When a neutral vacant sodium site in sodium manganese(III) oxide (P-1) (24-atom supercell, referenced to the pure elements) is calculated with DFT-PBEsol, the E_f is 1.64 eV.